Within HSE06, the neutral aluminum vacancy (V_Al) (site 3 of 4) in Sc3InAl4N8 (Pm) (48-atom cell) is found to have a mean radial displacement of the defect's first coordination shell (positive outward) of 0.259 Å and a largest host-atom relaxation distance of 0.302 Å.
A neutral hydrogen interstitial defect (H_i) in Pd3Sn (I4/mmm) (32-atom cell, Pd-rich) was studied in HSE06 (remark: doubtful: it includes the strain energy of another functional's geometry), where its E_f equals 0.39 eV.
The (110) surface of TiTaNb2N4 (P4mm) (10.8 Å film) was studied in MVS (remark: doubtful), where its workfunction equals 2.76 eV.
CaYAgS3 (P21/m) was studied in LDA (remark: doubtful: it includes the strain energy of another functional's geometry), where its formation enthalpy equals -1.70 eV per atom.
Within r2SCAN, the (110) facet of Ti3GaO (Cmcm) (11.8 Å film) is found to have a near-Fermi-level density of states (DOS, window half-width ≈ 0.2 eV) of 0.800 states/eV per atom.
Within rev-vdW-DF2, a sheet of PdNb2S3Se3 (Cm) (1 layer) is found to have a formation enthalpy of -0.77 eV per atom.
Within PBEsol, aluminum on the silicon site (Al_Si) in Ta2MoSi2 (P4/mbm) (1 in 12) is found to have a near-Fermi-level density of states (DOS, window half-width ≈ 0.4 eV) of 0.592 states/eV per atom.
Within PBEsol, the (100) facet of In2PAs (Pca21) (3.6 Å film) is found to have a conduction band minimum below the vacuum level of 3.72 eV.
Ni4Au3In2 (C2/m) was studied in HSE06, where its average volume per atom equals 14.8 Å³ per atom.
The (110) facet of In3Te (P4/mmm) (5.6 Å film) was studied in r2SCAN+SOC, where its workfunction equals 4.11 eV.
Within PBEsol, neutral antisite chlorine on the sulfur sublattice (Cl_S) in Ba3InS4Cl (I4/mcm) (36-atom cell) is found to have a cell spin magnetic moment of 1 μ_B and a maximum local spin moment of 0.192 μ_B.
Within HSE06, SrPtPoO6 (P312) is found to have a formation enthalpy of -1.20 eV per atom.